Calculated properties

| crystal | space group | method | electronic dielectric constant | ionic dielectric constant | refraction index | birefringence Δn | reflectance R (hν < Eg) | electronic polarisability [Å³ per formula unit] |
|---|---|---|---|---|---|---|---|---|
| SrO2 | C2/c | DFT-r2SCAN | 3.09 | 5.27 | 1.76 | 0.149 | 0.075 | 4.40 |
| triclinic Ba3Te4O11 | No. 2 | DFT-r2SCAN | 3.65 | 13.1 | 1.91 | 0.164 | 0.098 | 37.7 |